Fe2CoPt2MnNi2 (C2/m) by RPBE (remark: doubtful: it includes the strain energy of another functional's geometry) -> ΔE_mix vs. C2/m Fe2CoPt2Ni3 and C2/m Fe2CoPt2Mn3 -52.46 meV per atom